Crystal; Symmetry; Case; Functional; Volumetric strain [%]
Cd2Br3Cl3; C2; at 0.5 GPa; PBEsol; -15.32
Ba2SH2; P-3m1; at 6 GPa; r2SCAN; -12.31
η-Ti3N2; -; at 15 GPa; r2SCAN; -5.813
InO (indium monoxide); I4/mmm; at 8 GPa; r2SCAN; -6.818
VSe2 (vanadium diselenide); R3m; at 1 GPa; r2SCAN+D3(BJ); -2.473
Ni-Au-Sn compound Ni2AuSn2; P3m1; at 6 GPa; r2SCAN; -4.059
ordered In0.2Ga0.8Sb; R3m; at 1.5 GPa; r2SCAN; -2.743
ordered Mg0.75Zn0.25O; P-6m2; at 1.5 GPa; r2SCAN; -1.004